First-principles data

Task: estimate the PBEsol on HSE06 geometries result for an N vacancy (charge +1; 5.5 Å into the amorphous Si3N4 from the interface at the Ga face (0001) of GaN; nearest its centre are Si at 1.3 Å, Si at 1.8 Å and N at 2.5 Å) in a stack of Si3N4 on polar GaN surfaces (remark: atoms' shifts narrowly missed their lab check; one small model of the interface).
Answer: initial-state Si 2p binding energy shift due to the defect, for a single atom 3.4 Å from the defect centre 0.51 eV, initial-state N 1s binding energy shift due to the defect, for a single atom 3.5 Å from the defect centre 0.43 eV and initial-state Si 2p binding energy shift due to the defect, for a single atom 3.6 Å from the defect centre 0.18 eV

Q: What does PBEsol on rescaled r2SCAN geometries give for the substitutional S-S pair on Cu sites in copper (Fm-3m, no. 225) (supercell with 108 lattice sites) (remark: the same calculation in r2SCAN missed its lab check on indium's pairs in Cu and Ag; the two sharing one site, which wasn't tried, may be lower; the interaction reaches far, so further shells and periodic images may matter)?
A: The binding energy of the lowest-energy configuration found (positive = attractive) is 0.301 eV.

Q: What does transition-state theory with Eckart tunneling on r2SCAN-D4//ωB97X-D3(BJ) give for MoF6 + CH3OH → Mo(CH3O)F5 + HF (gas-phase protonolysis) (remark: the same calculation in ωB97M-V missed its lab check on rates)?
A: The decadic logarithm of the reaction rate constant in cm³ per molecule per second at 100 °C in the high-pressure limit is -18.8, the decadic logarithm of the reaction rate constant in cm³ per molecule per second at 200 °C in the high-pressure limit is -17.8, the decadic logarithm of the reaction rate constant in cm³ per molecule per second at 300 °C in the high-pressure limit is -17.1 and the decadic logarithm of the reaction rate constant in cm³ per molecule per second at 400 °C in the high-pressure limit is -16.6.

Task: estimate the PBEsol ΔSCF on r2SCAN geometries result for a complex of a Mg substitutional on Si and a S substitutional on O (MgSi–SO) in low quartz (silicon dioxide) (charge +2, atom: S with 2 O at 1.60 to 1.61 Å and 1 Si at 2.45 Å, part of the defect) (remark: such values missed their lab check, which had only other elements).
Answer: ΔEB(S 2p) relative to S_O (q = 0) 6.14 eV

Task: estimate the optB88-vdW//rev-vdW-DF2 result for SiHCl/Rh(211) (remark: the same calculation in rev-vdW-DF2 missed its lab check; some starts fell apart, so it may be short-lived).
Answer: E_form (ref. SiH4(g), HCl(g), H2(g)) -2.80 eV

Q: What does HSE06 on r2SCAN+rVV10 geometries give for a free-standing (112) film of 3 cation layers cut from anatase (I41/amd) TiO2 (bare) (remark: not checked against measurements; the k-mesh can miss a band edge)?
A: The average bulk-based EA of the two surfaces is 5.27 eV.

Task: estimate the rev-vdW-DF2 result for CdCl2 in the solid state (layered structure, space group R-3m, 1 formula unit per primitive cell).
Answer: D_calc 4.026 g/cc, lattice constant a 3.866 Å, lattice constant c 17.527 Å and lowest optical phonon frequency at Γ 124 cm-1

Q: What does r2SCAN ΔSCF on r2SCAN+rVV10 geometries give for an Al atom (bonded to 3 Cl, and to F of the surface) of intact adsorbed AlCl3 on fluorinated MgO(111), with 13.1 bridging F per nm² (areal coverage of 1.09 per square nanometer) (remark: not checked against measurements)?
A: The aluminum 2p3/2 core-electron binding energy shift (ΔCEBE) from Al bonded to 3 Cl in gaseous AlCl3 is -1.83 eV, the Al 2p3/2 XPS shift due to initial-state effects, relative to Al with 3 bonded Cl neighbors in AlCl3 vapor is -1.11 eV and the Al 2p3/2 BE shift due to final-state effects, referenced to Al with 3 bonded Cl neighbors in AlCl3 vapor is -0.72 eV.

Task: estimate the CCSD(T)//ωB97X-D3(BJ) result for the gas-phase dissociative electron attachment e⁻ + CF3CH=CHCF3 → CF3CHCH + CF3⁻ (parent molecule: (E)-1,1,1,4,4,4-hexafluoro-2-butene) (remark: not checked against measurements).
Answer: thermochemical onset at 0 K 2.91 eV

Task: estimate the HSE06 on r2SCAN geometries result for an O atom (bonded to 3 In and 1 Zn; 2.98 Å from the defect) at interstitial H (charge -1; as H on metal; nearest metals Zn at 1.7 Å, In at 2.0 Å, In at 3.0 Å, Zn at 3.1 Å and In at 3.5 Å) in amorphous In-Ga-Zn oxide (In:Ga:Zn = 5:1:3) (remark: such values missed their lab check; a learned potential made the glass; usually not the lowest form at this charge).
Answer: C_Q(¹⁷O) -3.82 MHz

Q: What does ωB97M-V without VV10//ωB97X-D3(BJ) give for gaseous Al(EtCp) (name: (ethylcyclopentadienyl)aluminium) (remark: not checked against measurements)?
A: The α_iso (static, electronic) is 17.2 Å³.

Task: estimate the transition-state theory on rev-vdW-DF2//r2SCAN+rVV10 result for the reaction GeH3CH3(g) → GeH2CH3* + H* (dissociative adsorption) at two neighbouring rebonded atoms at a step's foot (bare Si and bare Si) on otherwise H-covered Si(001)-2×1 with rebonded SB steps (4.73 nm² cell) (remark: r2SCAN+rVV10 missed its lab check on barriers).
Answer: log10 of the reaction rate per free site in s⁻¹ from the gas at 1 Torr and 600 °C 4.5, log10 of the reaction rate per free site in s⁻¹ from the gas at 1 Torr and 800 °C 4.1, log10 of the reaction rate per free site in s⁻¹ from the gas at 1 Torr and 1000 °C 3.9, common logarithm of the rate constant in s⁻¹ for the adsorbed reactant to cross the barrier at 400 °C 11.8, common logarithm of the rate constant in s⁻¹ for the adsorbed reactant to cross the barrier at 600 °C 11.9 and common logarithm of the rate constant in s⁻¹ for the adsorbed reactant to cross the barrier at 800 °C 12.0

Q: What does r2SCAN-D4/SMD//B3LYP-D4 give for F⁻-induced Si–Ge bond scission in the SiGe model cluster Si(OH)3-GeH3 in water (with 3 extra explicit water molecules and 1 M etchant, via an associative route) (remark: this method missed its lab check)?
A: The relative Gibbs energy of the post-reaction complex (25 °C, separated reactants as zero) is -70.1 kJ/mol.

Q: What does r2SCAN meta-GGA give for an O atom (bonded to 3 In and 1 Ga at 1.86 to 2.57 Å) in a-InGaZnO (In:Ga:Zn = 3:1:1) (defect-free, melt-quenched sample 4) (remark: such values missed their lab check; a learned potential made the glass)?
A: The C_Q(¹⁷O) is 2.94 MHz and the electric field gradient asymmetry parameter is 0.37.

Q: What does ωB97M-V//ωB97X-D3(BJ) give for the ZrF3 + F⁻ channel of DEA to gaseous ZrF4 (remark: not checked against measurements)?
A: The thermochemical onset at 0 K is 3.37 eV.

Q: What does transition-state theory on HSE06-D3(BJ)//r2SCAN+rVV10 give for HfCl4 adsorbed on a full inhibitor layer of acetylacetone (enol) (bound by Hacac + OH* → C5H7O2* + H2O; 3.6 per nm²) on amorphous Al2O3 with 7.2 OH per nm² (1.11 nm² cell, gas at 10 Pa) (remark: not checked against measurements; one patch of a glass that a learned potential made; the slab has a lower form; with estimated vibrations)?
A: The lg θeq for molecular adsorption at 250 °C, with no reactions considered is 0.0.

Task: estimate the CCSD(T)//ωB97X-D3(BJ) result for the gas-phase dissociative ionization e⁻ + BBr3(SMe2) → BBr3⁺ + Me2S + 2 e⁻ (remark: not checked against measurements).
Answer: thermochemical onset at 0 K 11.30 eV

Q: What does ωB97M-V//r2SCAN+rVV10 give for the reaction Al* + CO(g) → Al(CO)* at the added Al atom (originally bonded to 5 F) on α-AlF3(01-12) with one added AlF3 unit (1.92 nm² cell) (remark: not checked against measurements; a state may be metastable)?
A: The reaction energy of the ligand's uptake is 0.13 eV.

Q: What does r2SCAN molecular dynamics give for the recoil ejection of SiF from the surface of Si0.5Ge0.5(100)-(2×1), with one H on each dimer atom, then modified (H replaced by F: 3.3 per nm²) (SiF launched as a whole with 7.502 eV along the outward normal, its Si having 3 bonds to surface Ge and lying 1.52 Å below the outermost atom, 1.22 nm² surface cell, T = 0 K, single trajectory)?
A: The mag. moment on the SiF (atomic spheres, 107.8 fs) is 0.17 Bohr magnetons, the mag. moment on the SiF (atomic spheres, 134.8 fs) is 0.21 Bohr magnetons and the mag. moment on the SiF (atomic spheres, 166.3 fs) is 0.23 Bohr magnetons.

Q: What does r2SCAN meta-GGA give for a regular Ga-O bond near the interface of amorphous Al2O3 on amorphous InGaZnO4 (2.3 Å into the amorphous InGaZnO4 from interface 1, total charge 0, reaction: among the atoms of Ga-O + H2, a step that breaks Ga-O, In-O, In-O, In-O, Zn-O, Zn-O, Zn-O, O-Al and H-H and forms In-O, In-O, Zn-O, Zn-H, Zn-O, O-H and O-Al) (remark: one path at one site in one model; a more direct path may be much lower; may include a change elsewhere in the stack; not checked against measurements)?
A: The relative energy of the transition state (zero: separated neutral site and H2 gas molecule) is 1.49 eV.

Q: What does B2GP-PLYP-D3(BJ)//ωB97X-D3(BJ) give for the electron-induced dipolar dissociation of gaseous SiH3(SH) into H⁻ and SiH2(SH)⁺ (remark: not checked against measurements)?
A: The thermochemical onset at 0 K is 10.46 eV.

Q: What does HSE06 + Boltzmann transport with a constant relaxation time give for CaCu2Sn2 (C2/m) (r2SCAN structure, axes b < c < a) (remark: the same calculation in r2SCAN missed its lab check on Hall coefficients for a constant mean free path)?
A: The ordinary ⟨RH⟩ (295 K, B → 0, orientation average) is 1.58 ×10⁻¹⁰ m³/C.

Q: What does r2SCAN+rVV10 give for a free-standing (100) film of 6 cation layers cut from polar orthorhombic (Pca21) HfO2 (polar axis c, 1×2 cell, bare, doped with 2 Al for Hf and 1 O vacancy per 51 Å² cell, dopants in the middle layers) (remark: not checked against measurements; the doped film is only metastable)?
A: The energy of solution with corundum consumed and monoclinic HfO2 released is 1.290 eV per Al and the unsigned change in vacuum-level step relative to the undoped film is 0.34 eV.

Q: What does DFT (PBEsol) give for B migration by the interstitial mechanism in rock-salt ZrN (Fm-3m) (path: the lowest for long-range travel) (remark: not checked against measurements)?
A: The Em is 2.39 eV.

Q: What does r2SCAN meta-GGA give for an O atom (bonded to 1 In, 1 Ga and 2 Zn; 3.23 Å from the defect) at interstitial H (charge -1; as H on metal; nearest metals Zn at 1.8 Å, In at 2.0 Å, In at 2.4 Å, Ga at 2.7 Å and Ga at 2.7 Å) in amorphous InGaZnO4 quenched at 3 K/ps (remark: such values missed their lab check; a learned potential made the glass; usually not the lowest form at this charge)?
A: The C_Q(¹⁷O) is 3.49 MHz and the electric field gradient asymmetry parameter is 0.53.

Task: estimate the ωB97M-V//ωB97X-D3(BJ) result for the gas-phase dissociative ionization e⁻ + IrCp(CO)(N2) → IrCp(N2)⁺ + CO + 2 e⁻ (remark: not checked against measurements; far from the other functionals).
Answer: thermochemical onset at 0 K 9.22 eV

Q: What does LAK + Boltzmann transport with a constant relaxation time give for Heusler LuNi2Sn (Fm-3m, no. 225) (at the r2SCAN equilibrium geometry) (remark: the same calculation in r2SCAN missed its lab check on Hall coefficients for a constant mean free path)?
A: The ordinary low-field Hall coefficient RH at 295 K (negative for electrons) is 4.16 ×10⁻¹⁰ m³/C.

Task: estimate the r2SCAN+rVV10 result for the etch step *Al + *NH2 + HCl(g) + H2O(g) → *Al-Cl + H2O(g) + NH3(g) (HCl turning NH2 into NH3, with H2O as the proton's relay) on NH2/NH3-terminated AlN(0001) (3:1 ratio, one ligand on every top Al) (in-plane supercell area: 1.00 nm2) (remark: the polar slab has an unscreened field).
Answer: zero-point correction to the activation barrier (from an intermediate) -0.02 eV, ZPE correction to the transition-state energy (vs. separated reactants) 0.26 eV, zero-point contribution to E_coads of both molecules before reaction 0.13 eV and zero-point energy correction to the reaction energy, from separated reactants to separated products 0.06 eV

Task: estimate the HSE06 hybrid DFT result for an O vacancy (charge +1; the missing O was bonded to 2 In and 2 Zn; nearest metals In at 2.0 Å, Zn at 2.1 Å, In at 2.5 Å, Zn at 2.6 Å and Zn at 3.4 Å) in indium zinc oxide (amorphous, 1 In per 5 Zn) (remark: not checked against measurements; a learned potential made the glass; it may ionize in a larger cell).
Answer: energy above the average of the two neighbouring charge states (positive values indicate a form that is never stable) 0.46 eV

Q: What does PBE0-D3(BJ) give for the gas-phase reaction Cu(hfac) + H2O → Cu(OH) + Hhfac (hfac: hexafluoroacetylacetonato) (remark: not checked against measurements)?
A: The enthalpy change of the reaction at 298 K is 130.7 kJ/mol and the reaction entropy at 298 K and 1 bar is 28 J/(mol K).

Task: estimate the r2SCAN+rVV10//rev-vdW-DF2 result for the F-transfer step from adsorbed SiF(CH3)2 to the Ir(111) surface, SiF(CH3)2* → Si(CH3)2* + F* (remark: not checked against measurements).
Answer: ΔE_rxn (species adsorbed separately) 0.98 eV

Task: estimate the r2SCAN+rVV10//rev-vdW-DF2 result for the reaction SiCl2CH3* → SiClCH3* + Cl* on Co/Si-terminated CoSi(100) (remark: the same calculation in rev-vdW-DF2 missed its lab check; the slab's lower magnetic state isn't used).
Answer: barrier height from the adsorbed reactant to the transition state 0.10 eV